Computed values

compound & system & functional & remark & result \\
\hline
amorphous InZnO_x (In/Zn = 1/3) & O atom (of a hydroxyl; neighbours Zn at 2.03 Å (which has 5 O), Zn at 2.19 Å (3 O), Zn at 2.19 Å (5 O); H at 0.977 Å; 0.98 Å from the defect) at interstitial H (charge -1; as a hydroxyl; nearest metals Zn at 2.5 Å, Zn at 2.6 Å, Zn at 2.7 Å, Zn at 2.7 Å and Zn at 2.8 Å) & LAK on r²SCAN geometries & such values missed their lab check; a learned potential made the glass; it may ionize in a larger cell; metals trap two of the electrons, and in HSE06 such forms are almost never as stable as charge +1; includes a lasting rearrangement of the glass & nuclear quadrupole coupling constant C_Q of ¹⁷O -5.79 MHz; EFG asymmetry parameter η 0.56 \\
near-interfacial C_i defect in an a-HfO2/a-InGaZn4O7 stack & 1.1 Å into the amorphous InGaZn4O7 from interface 2, bonded to 3 O at charge +4, bonded to 1 In + 2 O at charge 0 & TASK & one site in one model; includes a wider rearrangement of the stack; the defect moves or rebonds away from this site; not converged with the cell's size; its depth differs with its charge; the same calculation in HSE06 missed its lab check & spacing of the (q/q−1) and (q+1/q) charge transition levels, U_eff = ε(q/q−1) − ε(q+1/q), at q = +2 2.48 eV; spacing of the (q/q−1) and (q+1/q) charge transition levels, U_eff = ε(q/q−1) − ε(q+1/q), at q = +1 -2.03 eV \\
CH3C(CH)O_ads → CH3CCH_ads + O_ads on aluminum-terminated NiAl(100) & - & r²SCAN+rVV10//rev-vdW-DF2 & the same calculation in rev-vdW-DF2 missed its lab check; the surface itself rearranges & forward activation barrier from the adsorbed reactant 0.79 eV \\
Cl_1 on clean GaN(10-10) & - & HSE06//r²SCAN+rVV10 & the same calculation in r2SCAN+rVV10 missed its lab check on barriers & Ea for hopping along the second-fastest diffusion direction 1.606 eV \\